Crystal & Symmetry & System & Method & Remark & Surface energy [J/m²] \\
\hline
Y2ScN3(11-20) surface & P-3m1 & 6.7 Å film & hybrid DFT (HSE06) & - & 2.19 \\
cesium tetrahydridoborate(0 0 1) surface & F-43m & 3.6 Å film & PET-OMAD-S (machine-learned potential) & - & 0.10 \\
Rh4PdAl5 & P4/mmm & (110) surface, 8.3 Å film & SG4 & doubtful: it includes the strain energy of another functional's geometry & 2.08 \\
Sc5SeS5(0 1 0) surface & P-1 & 10.9 Å film & DFT (PBEsol) & - & 1.60 \\
Mg2PdAu6(0 1 0) surface & C2/m & 5.9 Å film & EAM (force field) & - & 0.93 \\
VPd2NiGe2(1 0 0) surface & P21/m & 12.4 Å film & DFT (PBEsol) & - & 1.12 \\
Mg2Zn2Al(1 0 0) surface & P4/mbm & 6.6 Å film & DFT (PBEsol) & - & 1.06 \\
SrSiAs2O8(1 0 0) surface & C2/m & 7.9 Å film & SevenNet-l3i5+D3(BJ) (machine-learned potential) & - & 1.71 \\
Y6PdCu5 & Cmmm & (010) surface, 14.6 Å film & hybrid DFT (HSE06) & doubtful: it includes the strain energy of another functional's geometry & 1.13 \\
HfRuPtSi2(1 0 0) surface & I-4m2 & 5.9 Å film & DFT (PBEsol) & - & 2.33 \\
ordered Cs0.5K0.5C(0 1 0) surface & Pnma & 11.7 Å film & r2SCAN+SOC & doubtful: it includes the strain energy of another functional's geometry & 0.28 \\
VCr & Imma & (010) surface, 8.1 Å film & DFT (r2SCAN) & - & 3.13 \\
Mg3Hf2(11-20) surface & R-3m & 9.5 Å film & hybrid DFT (HSE06) & doubtful: it includes the strain energy of another functional's geometry & 1.33 \\
MgAg3In3(0001) surface & R-3 & 11.1 Å film & hybrid DFT (HSE06) & doubtful: it includes the strain energy of another functional's geometry & 0.90 \\
Cs2LaAgI6(10-10) surface & P-3m1 & 21.7 Å film & DFT (PBEsol) & - & 0.06 \\
BaLa2Se3(10-10) surface & P-3m1 & 7.5 Å film & DFT (r2SCAN) & - & 1.13 \\
ordered Cd0.5Zn0.5S(1 0 0) surface & P-4m2 & 17.7 Å film & DFT-LDA & doubtful: it includes the strain energy of another functional's geometry & 0.64 \\
TaW2Mo(0 1 0) surface & Immm & 4.5 Å film & PET-OMat-S (machine-learned potential) & - & 2.85 \\
InAlTe3 & Cc & (010) surface, 6.4 Å film & PET-OMAD-S (machine-learned potential) & - & 0.32 \\
Au2Al(1 1 0) surface & Fm-3m & 12.7 Å film & DFT (PBEsol) & - & 1.03 \\
SrAg2Zn & R-3m & (11-20) surface, 9.1 Å film & BEEF-vdW & doubtful: it includes the strain energy of another functional's geometry & 0.61 \\
MgPd5Ag4(1 1 0) surface & P4/mmm & 8.9 Å film & DFT (PBEsol) & - & 1.33 \\
CoAg3Cu2(1 1 0) surface & C2/m & 10.3 Å film & hybrid DFT (HSE06) & doubtful: it includes the strain energy of another functional's geometry & 1.12 \\
CaYPt4In2 & P-6m2 & (11-20) surface, 4.5 Å film & DFT (r2SCAN) & - & 1.16 \\